Q: What does r2SCAN give for NiPt [R-3m] (remark: metallic, and in good metals electrons carry most of the heat)?
A: The electronic thermal conductivity at 300 K from the Wiedemann–Franz law (PBEsol) is 170 W/m·K, the bulk-to-shear modulus ratio is 2.14, the v_l is 4.78 km s⁻¹, the transverse sound velocity is 2.56 km s⁻¹, the Debye sound velocity v_D is 2.86 km s⁻¹, the Θ_D is 359 K and the κ_L,min is 0.98 W/m·K.

Task: estimate the r2SCAN + SOC result for SnGa2SrO6 [R-3, no. 148].
Answer: r2SCAN E_g w/ SOC 3.86 eV

Q: What does HSE06 give for Au4AgY [P6/mmm, no. 191]?
A: The calculated electronic band gap is 0.00 eV.

Q: What does r2SCAN give for LaEuGa3O7 [Cmm2]?
A: The electronic density of states at the Fermi level N(E_F) is 0.21 per eV per atom.